Computed values

1L-Cu2WS4/1L-phosphorene by r2SCAN+rVV10 with HSE06 band edges -> Ec(Cu2WS4) - Ec(phosphorene) -0.016 eV
1L-CdI2/1L-MoSSe by r2SCAN+rVV10 with HSE06 band edges -> Ec(CdI2) - Ec(MoSSe) 0.084 eV
Sb2Te3 on InSe by r2SCAN+rVV10 with HSE06 band edges -> Ec(Sb2Te3) - Ec(InSe) -0.462 eV
1L-GeSe/1L-WSe2 by r2SCAN+rVV10 with HSE06 band edges -> Ec(GeSe) - Ec(WSe2) 0.380 eV
1L-Sb2Te2Se/1L-HfS3 by r2SCAN+rVV10 with HSE06 band edges -> Ec(Sb2Te2Se) - Ec(HfS3) 0.153 eV
1L-PtS2/1L-Mo0.25W0.75Se2 by r2SCAN+rVV10 with HSE06 band edges -> Ec(PtS2) - Ec(Mo0.25W0.75Se2) -0.598 eV
SnS2 on GeH by r2SCAN+rVV10 with HSE06 band edges (remark: unreliable, as it has next to no gap) -> Ec(SnS2) - Ec(GeH) -1.776 eV
1L-ZrSe2/1L-ZrS2 by r2SCAN+rVV10 with HSE06 band edges -> Ec(ZrSe2) - Ec(ZrS2) 0.082 eV
PtTeS on SnS2 by r2SCAN+rVV10 with HSE06 band edges -> Ec(PtTeS) - Ec(SnS2) -0.301 eV
1L-SnS/1L-ZrSe2 by r2SCAN+rVV10 with HSE06 band edges (remark: unreliable, as it has next to no gap) -> Ec(SnS) - Ec(ZrSe2) 1.548 eV
1L-WS2/1L-MoSi2N4 by r2SCAN+rVV10 with HSE06 band edges -> Ec(WS2) - Ec(MoSi2N4) -0.216 eV
PtS2 on PtSe2 by r2SCAN+rVV10 with HSE06 band edges -> Ec(PtS2) - Ec(PtSe2) -0.110 eV
1L-WTeS/1L-MoSSe by r2SCAN+rVV10 with HSE06 band edges -> Ec(WTeS) - Ec(MoSSe) -0.712 eV
MoSeS on PdSe2 by r2SCAN+rVV10 with HSE06 band edges -> Ec(MoSeS) - Ec(PdSe2) -0.604 eV
1L-PtTeS/1L-arsenene by r2SCAN+rVV10 with HSE06 band edges -> Ec(PtTeS) - Ec(arsenene) -1.354 eV
1L-WSeTe/1L-MoSeTe by r2SCAN+rVV10 with HSE06 band edges -> Ec(WSeTe) - Ec(MoSeTe) 0.219 eV